Simulation summary

Formula, Symmetry, Case, Theory, Remark, Result
"bare tetragonal SrTiO3(001), SrO-ended", -, "ordered monolayer of the sulfonic acid C6H6O3S (R-SO3H → RSO3* + H*, R = phenyl, H* on a surface anion), 3.3 molecules/nm², 1 per cell", r2SCAN+rVV10 on rev-vdW-DF2 geometries, this kind of calculation missed its lab check; such changes were mostly too negative, "work function change upon coating (vacuum level shift, no band bending) 1.06 eV"
Ga2O3 in the amorphous state, -, "Ga atom (bonded to 4 O at 1.83 to 1.88 Å) (the higher in coupling of 2 such), defect-free, melt-quenched sample 6", LAK on r2SCAN geometries, such values missed their lab check; a learned potential made the glass, nuclear quadrupole coupling constant C_Q of ⁷¹Ga 10.4 MHz
bare GaN(10-10) surface, -, "ordered monolayer of the phosphonic acid C12H27O3P (R-PO(OH)2 → RPO3H* + H*, R = dodecyl, H* on a surface anion), 4.06 molecules/nm², 2 per cell", rev-vdW-DF2, "this kind of calculation missed its lab check; such changes were mostly too negative; protons moved, so the layer isn't quite the equation's product", "work function change upon coating (vacuum level shift, no band bending) 0.51 eV"
α-cristobalite SiO2(101) surface with 4.9 single silanol groups per nm², -, "band of the bend of OH bonded to Hf and Zr (the highest in wavenumber of 3 such; one mode per cell) at the reacting site after the step Zr-O-H* + HfCl4 → Zr-O-HfCl3* + HCl (earlier: ZrCl4 binds at O-H and loses Cl as HCl, then H2O replaces the grafted group's Cl with OH, releasing HCl (three times)), 1.6 nm² supercell", r2SCAN+rVV10, such values missed their lab check in r2SCAN+rVV10; the product may have lower forms, harm. freq. 780 1/cm; harmonic wavenumber with deuterium substituted for hydrogen 582 1/cm
breakdown of Hf(HBr)(NH)Br already adsorbed on Hf/N-terminated HfN(100) into Hf(NH)Br* and HBr*, -, -, optB88-vdW//rev-vdW-DF2, the same calculation in rev-vdW-DF2 missed its lab check; freeing the products takes more than this barrier; a reactant or product has no intact minimum; further bonds break past the saddle, activation energy from the adsorbed reactant 0.15 eV
an extra O atom in amorphous Mo36Si18N46, -, "mean over cells, at the highest saddle of the easiest endless path", r2SCAN meta-GGA, a learned potential made the glass, minimum O–host separation 1.76 Å; Nc of O 4
a-In-Ga-O (cation ratio In:Ga = 2:1), -, "Ga atom (neighbours O at 1.83, 1.90 and 1.92 Å; H at 1.59 Å; nearest metal In at 3.18 Å; 1.59 Å from the defect) at an O vacancy holding two H (charge +2; as one H on metal and a hydroxyl; the missing O was bonded to 1 In and 2 Ga; nearest metals Ga at 2.0 Å, Ga at 2.1 Å, In at 2.4 Å, In at 3.0 Å and Ga at 3.7 Å)", HSE06 ΔSCF on r2SCAN geometries, "not checked against measurements; a learned potential made the glass; without the cell's charged background, about 0.2 eV higher per unit of positive charge", ΔEB(Ga 2p) with respect to the pristine-film Ga average 0.21 eV
bare Co(0001), -, "C atom (bonded to 3 C and Pt) of intact adsorbed Pt(MeCp)Me3, coverage 1.19 per nm²", r2SCAN ΔSCF on r2SCAN+rVV10 geometries, "its lab check passed, but had no case like this; at best metastable, as a reacted form is lower", "C 1s binding energy (referenced to the Fermi level, calibrated to one measured line) 285.16 eV"
clean W(110), -, "surface W atom (bonded to 10 W, and to C of the adsorbate; level with the adsorbate-free surface's top heavy atom; one of 2 alike) beside the adsorbed product of the step CoCp2 → Co(C5H5)* + C5H5*, at a coverage of 0.88/nm²", RPBE ΔSCF on r2SCAN+rVV10 geometries, "its lab check passed, but had no case like this; the product may have lower forms", "W 4f7/2 binding energy (referenced to the Fermi level, calibrated to one measured line) 31.11 eV; binding energy offset of the tungsten 4f7/2 photoemission peak from the substrate's own peak -0.28 eV"
corundum (Al2O3), -, "C_Al-C_O associate, charge 0, C1 symmetry, atom: one of the defect's two C, with 1 C, 3 Al and 2 O as neighbours", r2SCAN meta-GGA, -, highest local vibrational mode (LVM) frequency with only this atom allowed to move 1091 1/cm; second-highest vibrational wavenumber from the single-atom partial Hessian (all other atoms frozen) 644 1/cm; lowest principal Einstein frequency of the atom with the rest of the lattice held fixed 481 1/cm
freestanding (110)-oriented rutile GeO2 (P42/mnm) film 6 cation layers thick, -, "2×1 cell, bare faces, 2 lanthanum in place of germanium and 1 oxygen vacancy per 36 Å² cell, dopants in the first cation layer from the surface", LDA on r2SCAN+rVV10 geometries, not checked against measurements, "solution energy (taking up hexagonal La2O3 and giving off rutile GeO2) -0.073 eV per La; Δ(E_vac,near − E_vac,far) on doping (faces near to and far from the dopants) -3.34 eV"
an O vacancy with added N near the interface of amorphous Hf0.5Zr0.5O2 on amorphous SiO2, -, 1.2 Å into the amorphous Hf0.5Zr0.5O2 from interface 1, HSE06 hybrid DFT, one site in one model; the passivant doesn't stay bonded at the defect, "net spin moment, q = +5 0.00 μB; d(N–O), shortest bond of the N atom, q = +5 1.198 Å; IAO charge of the N atom, charge state +5 0.36 e"
reaction Rh(cod)(Cp)* → Rh(cod)* + (Cp)* on Rh(211) precovered with 11.2 H per nm², -, "1.78 nm² cell, cod: 1,5-cyclooctadiene", optB88-vdW//rev-vdW-DF2, "the same calculation in rev-vdW-DF2 missed its lab check on clean surfaces' barriers; an adsorbate's ring lies on the surface, and has nearly left its metal; the barrier may be too high, as the path starts above the reactants' lowest state", activation energy from the adsorbed reactant 1.02 eV
the aqueous cleavage of the Si-C bond of Si(OH)3-CH3 (a cluster model of a low-k organosilicate) by water, -, "1 further explicit water, in pure water, direct path with no adduct", LC-ωPBE-D3(BJ)/SMD//B3LYP-D4, this method missed its lab check; the change with temperature is unreliable, base-10 logarithm of the per-bond Eyring rate (s⁻¹) in neat water at 80 °C -19.1; base-10 logarithm of the per-bond Eyring rate (s⁻¹) in neat water at 160 °C -14.5
a-In-Zn-O (cation ratio In:Zn = 5:1), -, "O atom (neighbours In at 2.11 Å (which has 5 O), In at 2.14 Å (5 O), In at 2.20 Å (5 O); 3.22 Å from the defect) at an O vacancy (charge +2; the missing O was bonded to 3 In; nearest metals In at 2.3 Å, In at 2.5 Å, In at 3.0 Å, In at 3.6 Å and In at 3.7 Å), convolved with a 1 eV broadening function, energies calibrated on the observed peak of ZnO", r2SCAN with half a core hole, such values missed their lab check; a learned potential made the glass; includes a lasting rearrangement of the glass, location of the 5th of 5 maxima in the O K-edge absorption cross-section 538.4 eV
"amorphous mixed oxide of indium, gallium and zinc in the atomic proportions 2:1:2", -, "In atom (with a share of the trapped electrons; neighbours O at 2.10, 2.15, 2.32 and 2.49 Å; nearest metal Zn at 2.54 Å; 1.97 Å from the defect) at an O vacancy with one H 2.2 Å away (charge -1; as H on metal; the missing O was bonded to 2 In and 1 Zn; the metals nearest to the vacant site are Zn at 1.7 Å, In at 2.0 Å, In at 2.4 Å, Zn at 2.9 Å and Ga at 3.5 Å)", r2SCAN ΔSCF, "not checked against measurements; a learned potential made the glass; metals trap two of the electrons, and in HSE06 such forms are almost never as stable as charge +1; without the cell's charged background, about 0.2 eV higher per unit of positive charge", ΔEB(In 3d) with respect to the pristine-film In average -0.48 eV
CoSi, P2_13, "I_i defect, kick-out configuration with I on the Si site, in equilibrium with 1 bar I2, provided no compound precipitates", r2SCAN meta-GGA, "not checked against measurements; the small cell strains the interstitial, raising its energy", base-10 logarithm of the solid solubility of iodine at 100 °C in atoms per matrix atom -171.3; base-10 logarithm of the solid solubility of iodine at 400 °C in atoms per matrix atom -97.2; base-10 logarithm of the solid solubility of iodine at 800 °C in atoms per matrix atom -62.7
gas-phase ligand-exchange reaction IrCl(CO)3 + Si2H6 → IrH(CO)3 + SiH3SiH2Cl, -, -, PW6B95-D3(BJ)//ωB97X-D3(BJ), not checked against measurements, 298 K enthalpy of the transition structure for elementary step 2 of 2 on the singlet PES relative to infinitely separated reactants 38.6 kJ/mol
a-In-Ga-O (cation ratio In:Ga = 1:2), -, "O atom (bonded to 4 Ga at 1.88 to 2.08 Å), defect-free, melt-quenched sample 3", r2SCAN with semicore states, such values missed their lab check; a learned potential made the glass, C_Q (e²qQ/h) of ¹⁷O -2.98 MHz
the aqueous equilibrium [ScCl2(H2O)5]⁺ ⇌ [ScCl2(OH)(H2O)3] + H2O + H⁺, -, -, ωB97M-V/SMD//B3LYP-D4 with 12 explicit outer waters plus a DLPNO-CCSD(T) correction found without them, the same calculation in ωB97M-V/SMD missed its lab check; the method's mean absolute error on like measurements is 1.9 log units; a species may have a lower form, acid dissociation exponent at 25 °C 6.3
amorphous HfO2 bearing 6.7 OH groups per square nanometer, -, "surface O atom (bonded to 2 H and Hf; donating an H bond to O; 1.1 Å below the adsorbate-free surface's top heavy atom) beside intact adsorbed NbCl5, at a coverage of 0.84/nm²", r2SCAN ΔSCF on r2SCAN+rVV10 geometries, "its lab check passed, but had no case like this; one small patch, and a learned potential made the glass; a bond of the surface opens", "O 1s BE (vs. E_vac of the adsorbate-free surface, one-point calibration to experiment) 538.20 eV; binding energy offset of the oxygen 1s photoemission peak from the substrate's own peak 3.86 eV; initial-state contribution to the O 1s core-level shift relative to the substrate peak 2.20 eV; final-state contribution to the O 1s core-level shift relative to the substrate peak 1.66 eV"
V_O near the a-Al2O3/a-InGaZn4O7 interface, -, "a-Al2O3 side of interface 2, d = 0.4 Å", TASK, one site in one model; shallow levels aren't counted; the defect moves or rebonds away from this site; a lower state of another sort isn't counted; a lower structure may be missing, stable charge state across the a-InGaZn4O7 band gap 2 e
the aqueous cleavage of the Si-N bond of SiCl(OH)2-NHSiH3 (a cluster model of nitride with leftover Cl) by H3PO4 with H3O⁺, -, "3 further explicit waters, etchant at 1 mol/L, its parts already together, associative path", PBE0-D3(BJ)/SMD//B3LYP-D4, this method missed its lab check; the change with temperature is unreliable; ωB97M-V's Si-N barriers are far below those from measured etch rates, log10 of the per-bond transition state theory rate in s⁻¹ at 80 °C with 1 M preformed etchant complex 5.7; log10 of the per-bond transition state theory rate in s⁻¹ at 160 °C with 1 M preformed etchant complex 5.0
a-Ga-Zn-O (cation ratio Ga:Zn = 5:1), -, "O atom (neighbours Ga at 1.78 Å (which has 4 O), Ga at 1.83 Å (6 O); 3.28 Å from the defect) at an O vacancy holding one H (charge +1; as H on metal; the missing O was bonded to 3 Ga; nearest metals Ga at 1.6 Å, Ga at 1.9 Å, Ga at 3.0 Å, Ga at 3.2 Å and Ga at 3.6 Å)", LAK on r2SCAN geometries, "such values missed their lab check; a learned potential made the glass; includes a lasting rearrangement of the glass; the sign means little, as η is near 1", C_Q (e²qQ/h) of ¹⁷O -3.96 MHz; ηQ 0.99
gas-phase reaction of MoOF4 with (CH3)2NNH2 giving MoO(CH3N(CH3)NH)F3 and HF, -, -, ωB97M-V//ωB97X-D3(BJ), this method missed its lab check on transition metals' reaction enthalpies, enthalpy of reaction at 298 K -24.5 kJ/mol; ΔGr at 1 bar and 100 °C -10.7 kJ/mol; ΔGr at 1 bar and 200 °C -7.1 kJ/mol; ΔGr at 1 bar and 300 °C -3.7 kJ/mol; ΔGr at 1 bar and 400 °C -0.5 kJ/mol
bare Pd(111), -, "Si atom (in ClSi; bonded to Cl, and to 3 Pd of the surface) of reacted Si2Cl6 (split into Cl3Si (on Pd), 2 × Cl (on Pd) and ClSi (on Pd)), coverage 0.95 per nm²", r2SCAN ΔSCF on r2SCAN+rVV10 geometries, not checked against measurements; other products may be lower, vacuum-referenced Si 2p3/2 binding-energy shift (work function of the adsorbate-free surface added) vs. gas-phase Si2Cl6 (Si bonded to 3 Cl and Si) -3.90 eV; initial-state part of the Si 2p3/2 XPS chemical shift relative to silicon with 3 Cl and one Si as bonded neighbors in Si2Cl6 vapor (work function of the surface before adsorption added) -0.94 eV; screening contribution to the Si 2p3/2 binding energy shift with respect to Si bound to 3 Cl and Si in gaseous Si2Cl6 (adsorbate-free surface work function added) -2.96 eV
Ni2Si, Pnma, "Cl bound to the Ni vacancy, lowest of the inequivalent Ni sites, Cl coordinated by 8 Ni, one Si atom relocated from its own site to an Ni site, vacancy formation included, Cl from HCl releasing H2, removed Ni referenced to the pure element", PBEsol on rescaled r2SCAN geometries, not checked against measurements, solution energy E_sol excluding zero-point energy 5.61 eV; zero-point-corrected dissolution energy (zero-point term from r²SCAN) 5.60 eV
hydroxyl-covered wurtzite-type ZnO(0001) bearing 5.6 bridge-bonded OH groups per square nanometer, -, "adsorbed product of the step O-SnMe3* + H2O → O-SnMe2(OH)* + CH4 (earlier: SnMe4 binds at O-H and loses Me as CH4), at a coverage of 0.92/nm²", r2SCAN on r2SCAN+rVV10 geometries, the slab has an unscreened polarization field; the product may have lower forms, ΔE_vac (adsorbate-covered minus adsorbate-free surface) 0.46 eV
a-Ga-Zn-O (cation ratio Ga:Zn = 1:1), -, "O atom (neighbours Ga at 1.85 Å (which has 4 O), Ga at 1.90 Å (4 O), Ga at 1.93 Å (3 O); 3.18 Å from the defect) at an O vacancy holding one H (charge 0; as H on metal; the missing O was bonded to 1 Ga and 3 Zn; nearest metals Zn at 1.8 Å, Zn at 1.9 Å, Ga at 1.9 Å, Ga at 2.9 Å and Zn at 3.0 Å)", r2SCAN meta-GGA, not checked against measurements; a learned potential made the glass; it may ionize in a larger cell; this form is never the stable one in HSE06, isotropic component of the ¹⁷O hyperfine tensor -115 MHz; ¹⁷O HFC tensor principal value of least magnitude -107 MHz; ¹⁷O hyperfine principal value (intermediate in magnitude) -107 MHz; ¹⁷O HFC tensor principal value of greatest magnitude -130 MHz
"amorphous mixed oxide of indium, gallium and zinc in the atomic proportions 2:1:3", -, "O atom (bonded to 2 In, 1 Ga and 1 Zn at 1.87 to 2.39 Å), defect-free, melt-quenched sample 3", LAK on r2SCAN geometries, such values missed their lab check; a learned potential made the glass, C_Q (e²qQ/h) of ¹⁷O 2.72 MHz
cubic BN (F-43m) with Ge/(Ge+N) = 3.12% (2.7×10²¹ cm⁻³), -, "periodic impurity array (q = 0), undoped r2SCAN latt. params., site sym. 3m, w/o SOC", r2SCAN meta-GGA, "not checked against measurements; another form is close in energy, and other methods may prefer it", shift of the lowest majority-spin VBM-derived level upon doping -0.462 eV; majority-spin spectral weight of the lowest VBM sublevel 22 %; doping-induced shift of the second-lowest level of the split valence band edge (majority spin) -0.417 eV; spectral weight of the second-lowest VBM-derived level (majority spin) 49 %; doping-induced shift of the third-lowest split valence-band-edge level (majority spin) 1.611 eV; majority-spin spectral weight of the third-lowest level of the split top of the valence band 10 %
Ge on Si's site near the interface of SiO2 on Si0.5Ge0.5(001) strained to Si, -, "3.0 Å into the amorphous SiO2 from interface 1, at a site bonded to 4 O, Fermi level at the VBM of Si0.5Ge0.5, against Ge and Si", r2SCAN meta-GGA, one site in one model; not checked against measurements, formation energy (q = 0) 3.84 eV